{"formula": "lithium cyanide (LiCN)", "sg": "Pnma, No. 62", "case": "+3.6% shear strain between [001] and [010]", "xc": "PBEsol", "computed VBM–CBM gap [eV]": 5.50}
{"formula": "VNbO4", "sg": "C2/c", "xc": "LAK", "magnetic moment [Bohr magnetons per atom]": 0.33}
{"formula": "sulfuryl dichloride (SO₂Cl₂)", "sg": "Fdd2, No. 43", "xc": "HSE06+D3", "atomic volume [Å3/atom]": 22.3}
{"formula": "ZnHfF6", "sg": "P-31c", "xc": "PBEsol", "volumetric mass density [g/cm3]": 5.327, "mean nearest-neighbor separation [Å]": 2.003, "cell parameter a [Å]": 5.188, "unit-cell parameter c [Å]": 9.571, "average Hf-site bond length (6 nearest neighbors) [Å]": 2.000}
{"formula": "Co₄PtNi", "sg": "Pmm2, No. 25", "xc": "EAM (force field)", "bulk elastic modulus [GPa]": 185}
{"formula": "Cd₄SeTeS₂", "sg": "Amm2, No. 38", "case": "+1.6% biaxial strain in the (100) plane, other dimensions held", "xc": "GLLB-SC", "computed smallest valence-to-conduction band gap at the same k-point [eV]": 0.878}
{"formula": "Zn₂MoO₄", "sg": "C2/c, No. 15", "xc": "HSE06", "average Mo-site bond length (4 nearest neighbors) [Å]": 1.809}
{"formula": "Mg8Pt4Pd2ZnCu", "sg": "P2/m", "xc": "PBEsol", "DOS near EF (about ±0.4 eV) [states/eV per atom]": 0.344}
{"formula": "V6Cr5Tl", "sg": "Immm", "xc": "PBEsol", "isotropic shear modulus μ (Hill approximation) [GPa]": 56.85, "Young's modulus E in the Hill approximation [GPa]": 156.6, "Hill-averaged Poisson ratio": 0.378, "vL (polycrystal) [km s⁻¹]": 5.893, "polycrystalline shear wave velocity [km s⁻¹]": 2.614, "Debye temperature (elastic) [K]": 375.4}
{"formula": "barium monoselenide (BaSe)", "sg": "P6₃/mmc, No. 194", "xc": "PBEsol", "elastic modulus C33 [GPa]": 88.55, "elastic modulus C44 [GPa]": 24.23, "Hill-averaged Poisson ratio": 0.278, "vL (polycrystal) [km s⁻¹]": 3.575, "polycrystalline shear wave velocity [km s⁻¹]": 1.982, "Debye temperature (elastic) [K]": 201.3}
{"formula": "MoVS₃Se", "sg": "Pm, No. 6", "case": "on the lattice of HfVS3Se", "xc": "LDA", "DOS near EF (about ±0.2 eV) [states/eV per atom]": 0.696}
{"formula": "Mg₂Pb₃S₃Se₂", "sg": "R3̄m, No. 166", "xc": "PBEsol", "effective mass of electrons [m_0]": 0.27}